Simulation summary

GGA-PBEsol predicts that the (010) surface of Cd4HgS4Se (Cm) (4.2 Å film) has a VBM depth below vacuum of 5.80 eV.
r²SCAN predicts that Cs2CeCl6(0001) (P-3m1) (18.0 Å film) has a VBM depth below vacuum of 7.26 eV.
TM predicts that the (010) surface of K2ZrF6 (C2/c) (11.4 Å film) has a VBM depth below vacuum of 7.06 eV.
HSE gives ZrSi2O6(0 0 1) (C2/c) (5.1 Å film) a VBM depth below vacuum of 8.23 eV.